Simulation summary

| compound | symmetry | system | method | result |
|---|---|---|---|---|
| (010)-oriented orthorhombic NbWMo$_{4}$ surface | Cmm2, no. 35 | slab thickness = 8.9 Å | r2SCAN meta-GGA | E$_{surf}$ 2.99 J/m² |
| SrZnGa2 | Cmcm | (001) surface, 10.1 Å film | r2SCAN meta-GGA | calculated electronic band gap 0.00 eV |
| Sc$_{3}$Ru$_{2}$Pt | - | (101)-oriented film, approximately 12 Å thick, {310} in cubic notation, with cobalt replacing the outermost ruthenium | HSE06 hybrid DFT | maximum site-projected spin moment 1.712 μB |
| Cu2GeSe3 | P31m | - | r2SCAN-L | density of states N(E) averaged over approximately E$_{F}$ ± 0.4 eV 0.478 states/eV per atom |
| 1T-NbTe$_{2}$ | - | - | PBEsol+DMFT | largest long-lived d-shell local moment in the paramagnetic state 0.224 μB; maximum equal-time d-shell moment 1.774 μB |
| filled skutterudite NdOs$_{4}$P$_{12}$ | - | - | HSE12 | density of states N(E) averaged over approximately E$_{F}$ ± 0.4 eV 0.233 states/eV per atom; DOS spin polarization near E$_{F}$ -3.98 %; maximum site-projected spin moment 3.048 μB |
| Ti3Fe2Pd | P4/mmm | - | r2SCAN+rVV10 | ΔE$_{f}$ -0.33 eV/atom |
| SrPd4In6 | I-42m | - | r2SCAN meta-GGA | lattice parameter a 7.036 Å; c-axis length 10.00 Å; D$_{calc}$ 8.063 g/cm3; mean distance to the closest neighbouring atom 2.727 Å; minimum nearest-neighbour distance 2.653 Å |